Calculated properties

Calculations on the cleavage of HCl* to Cl* + H* on Mo(110) with a preadsorbed C adlayer of areal density 5.3 nm⁻² (1.12 nm² surface supercell) with r2SCAN+rVV10//rev-vdW-DF2 (remark: the same calculation in rev-vdW-DF2 missed its lab check on clean surfaces' barriers; the layer has a lower arrangement that the search missed; any barrier to entering the layer is left out; the saddle is mainly another motion than the bond's breaking) yield a TS energy vs. gas-phase reactant of -0.39 eV.